Compound & Symmetry & System & Theory & Remark & Substitution energy [eV] \\
\hline
La4InTe3 & I4/mmm & Pb substituting for In, 1 in 4 & TM & doubtful: it includes the strain energy of another functional's geometry & -0.55 \\
tetragonal Ca$_6$TaO$_8$ & I4/mmm & F-on-O substitution (6-fold site), 1 in every 16 substituted & r2SCAN meta-GGA & - & 1.68 \\
tetragonal ordered InAs$_{0.2}$Sb$_{0.8}$ & I$\bar{4}$ & Te-on-Sb substitution, 1 in every 12 substituted & GAM & doubtful & -0.36 \\
triclinic Ga$_3$Al$_4$As$_2$Sb$_5$ & P1 & In-on-Al substitution (site 3 of 4), 1 in every 8 substituted & SCAN+rVV10 & doubtful: it includes the strain energy of another functional's geometry & 0.30 \\
rhombohedral Ni$_3$Au$_3$Te$_8$ & R$\bar{3}$m & Cu-on-Au substitution (6-fold site), 1 in every 6 substituted & r2SCAN meta-GGA & - & -0.08 \\
rhombohedral ordered In$_{0.5}$Ga$_{0.5}$AlO$_3$ & R3m & Ge-on-Ga substitution, 1 in every 4 substituted & HSE06 hybrid DFT & doubtful: it includes the strain energy of another functional's geometry & 2.81 \\
orthorhombic TiMo$_2$TaSi$_4$ & Pmm2 & W-on-Mo substitution (next to 2 Mo, 6 Si and 4 Ta), 1 in every 8 substituted & HSE06 hybrid DFT & doubtful: it includes the strain energy of another functional's geometry & 0.45 \\
Mg3V2O8 & R-3m & Sn substituting for V, 1 in 4 & HSE06 hybrid DFT & doubtful: it includes the strain energy of another functional's geometry & 6.66 \\
tetragonal CaFePN & P4/nmm & Zr-on-Ca substitution, 1 in every 8 substituted & r2SCAN+SOC & doubtful: it includes the strain energy of another functional's geometry & 0.06 \\
orthorhombic PtSi$_2$ & Pnnm & Ga-on-Si substitution, 1 in every 16 substituted & HSE06 hybrid DFT & - & 0.21 \\
monoclinic ordered In$_{0.625}$Al$_{0.375}$As$_{0.25}$Sb$_{0.75}$ & Pm & Te-on-As substitution (next to 3 Al and 1 In), 1 in every 4 substituted & PET-MAD-S 1.6 (machine-learned potential) & - & 0.00 \\
Pd3AuTe8 & C2/m & As substituting for Au, 1 in 4 & r2SCAN-L & doubtful: it includes the strain energy of another functional's geometry & 0.38 \\
B1 calcium oxide & - & Bi-on-Ca substitution, 1 in every 16 substituted & r2SCAN meta-GGA & - & 7.07 \\
tetragonal MgLa$_2$Al$_7$ & P$\bar{4}$m2 & Ga-on-Al substitution (site 1 of 5), 1 in every 28 substituted & HSE06 hybrid DFT & - & -0.14 \\
monoclinic InVO4 & C2/m & Tl substituting for In (site 1 of 2), 1 in 4 & DFT (PBEsol) & - & 2.50 \\
rhombohedral silver arsenate (Ag$_3$AsO$_4$) & R3c & P-on-O substitution (1-fold site), 1 in every 16 substituted & DFT-LDA & doubtful: it includes the strain energy of another functional's geometry & 2.10 \\
α-strontium metasilicate & - & Ag-on-Sr substitution (site 2 of 2), 1 in every 6 substituted & vdW-DF-C09 & doubtful: it includes the strain energy of another functional's geometry & 8.66 \\
tetragonal ZrTa$_4$ & I4/m & Sc-on-Ta substitution, 1 in every 20 substituted & r2SCAN meta-GGA & - & 0.51 \\
rhombohedral potassium metaborate (KBO$_2$) & R$\bar{3}$c & Si-on-B substitution, 1 in every 12 substituted & r2SCAN meta-GGA & - & 2.89 \\
zinc metasilicate ilmenite & - & In-on-Zn substitution, 1 in every 8 substituted & WC & doubtful: it includes the strain energy of another functional's geometry & 2.50 \\
LaNiP & P63/mmc & Zn substituting for Ni, 1 in 12 & DFT (PBEsol) & - & 0.70 \\
β-GaS & P63/mmc & Al substituting for S, 1 in 16 & SevenNet-l3i5 (machine-learned potential) & doubtful: it includes the strain energy of another functional's geometry & 2.99 \\
Ti$_2$InN MAX phase & - & B-on-N substitution, 1 in every 8 substituted & r2SCAN+SOC & - & 2.26 \\
orthorhombic In$_4$GaAlSb$_6$ & Pmm2 & Cd-on-In substitution (site 2 of 4), 1 in every 8 substituted & DFT (PBEsol) & doubtful & -0.01 \\